First-principles data

r2SCAN+rVV10+SOC run on Ba₂Ag₄InSi₃ [P4̄m2, #115] finished: E_form = -0.22 eV per atom